Computed values

According to r2SCAN with half a core hole, an O atom (of a hydroxyl; neighbours Ga at 1.91 Å (which has 4 O), Ga at 2.05 Å (6 O), Ga at 2.30 Å (6 O); H at 0.976 Å; 0.98 Å from the defect) at interstitial H (charge +1; as a hydroxyl; nearest metals Ga at 2.3 Å, Ga at 2.4 Å, Ga at 2.7 Å, Ga at 2.7 Å and Ga at 3.0 Å) in non-crystalline Ga₂O₃ (1 eV line broadening, absolute energy scale set by the measured peak of ZnO) (remark: not checked against measurements; a learned potential made the glass) has an O K-edge σ_abs at peak 1 of 2 of 1.47 Mb and a peak absorption cross section at the oxygen K edge (2nd peak out of 2) of 1.57 Mb.
According to LAK with a full core hole on r2SCAN geometries, an O atom (neighbours Ga at 1.84 Å (which has 4 O), Ga at 1.97 Å (5 O), Zn at 2.03 Å (5 O), In at 2.64 Å (5 O); 2.25 Å from the defect) at an O vacancy (charge +2; the missing O was bonded to 1 In and 2 Ga; nearest metals Ga at 2.0 Å, In at 2.6 Å, Zn at 2.8 Å, Ga at 2.8 Å and Ga at 3.2 Å) in low-density non-crystalline InGaZnO₄ (mass density 5.24 g/cm³) (1 eV line broadening, absolute energy scale set by the measured peak of ZnO) (remark: not checked against measurements; a learned potential made the glass; includes a lasting rearrangement of the glass) has an O K-edge σ_abs at peak 1 of 2 of 1.15 Mb and a peak absorption cross section at the oxygen K edge (2nd peak out of 2) of 0.78 Mb.
At the r2SCAN with a full core hole level, an O atom (neighbours Ga at 1.82 Å (which has 4 O), Zn at 1.96 Å (4 O), Zn at 1.97 Å (4 O)) in amorphous GaZnO_x (Ga/Zn = 1/5) (defect-free quenched configuration #4, spectral broadening 1 eV, measured ZnO peak used as the energy calibration standard) (remark: not checked against measurements; a learned potential made the glass) shows an O K-edge σ_abs at peak 1 of 2 of 1.20 Mb and a peak absorption cross section at the oxygen K edge (2nd peak out of 2) of 0.44 Mb.
At the r2SCAN with a full core hole level, an O atom (neighbours Zn at 1.98 Å (which has 4 O), Zn at 2.04 Å (4 O), Zn at 2.06 Å (4 O), In at 2.17 Å (6 O)) in amorphous InZnO_x (In/Zn = 1/2) (defect-free quenched configuration #7, spectral broadening 1 eV, measured ZnO peak used as the energy calibration standard) (remark: not checked against measurements; a learned potential made the glass) shows an O K-edge σ_abs at peak 1 of 3 of 0.94 Mb, a peak absorption cross section at the oxygen K edge (2nd peak out of 3) of 1.04 Mb and an O K-edge XAS peak height (absolute cross section, 3rd of 3 peaks) of 0.45 Mb.